Within r2SCAN+rVV10, an isolated Cu atom on H–Si(110) with one H bonded to every outermost Si atom (before reaction with the surface) (remark: this method missed its lab check) is found to have an adsorption energy relative to the isolated gas-phase atom (positive = exothermic) of 1.79 eV.
Within PBEsol, a single Pd adatom on Cu(111) (unreacted with the surface) (remark: the same calculation in r2SCAN+rVV10 missed its lab check) is found to have an adsorption energy relative to the isolated gas-phase atom (positive = exothermic) of 3.47 eV.
an isolated Mn adatom on clean, distorted cubic TaN(100) (before reaction with the surface) was studied in PBEsol (remark: the same calculation in r2SCAN+rVV10 missed its lab check; rests on an intact structure that is metastable against reacting with the surface; a soft, vacancy-free slab, unlike the real crystal), where its adsorption energy relative to the isolated gas-phase atom (positive = exothermic) equals 2.53 eV.
Within PBEsol, an individual Ir adatom on the (2×1) reconstruction of Ge(100) with all dimer atoms singly H-terminated (surface reaction allowed) (remark: the same calculation in r2SCAN+rVV10 missed its lab check; it reacts with the surface, and a lower structure may well be missing) is found to have an adsorption energy relative to the isolated gas-phase atom (positive = exothermic) of 6.22 eV.
Within rev-vdW-DF2, a single Ir adatom on α-cristobalite SiO2(101) with 4.9 single silanols per nm² (before reaction with the surface) (remark: the same calculation in r2SCAN+rVV10 missed its lab check; may include a change of the surface itself; rests on an intact structure that is metastable against reacting with the surface) is found to have an adsorption energy relative to the isolated gas-phase atom (positive = exothermic) of 1.53 eV.
a Pt adatom on Al(111) (before reaction with the surface) was studied in RPBE (remark: the same calculation in r2SCAN+rVV10 missed its lab check), where its adsorption energy relative to the isolated gas-phase atom (positive = exothermic) equals 5.63 eV.
a single Co adatom on clean GaN(10-10) (before reaction with the surface) was studied in rev-vdW-DF2 (remark: the same calculation in r2SCAN+rVV10 missed its lab check), where its adsorption energy relative to the isolated gas-phase atom (positive = exothermic) equals 2.56 eV.
Within PBEsol, a single In adatom on clean TiN(100) (before reaction with the surface) (remark: the same calculation in r2SCAN+rVV10 missed its lab check) is found to have an adsorption energy relative to the isolated gas-phase atom (positive = exothermic) of 1.87 eV.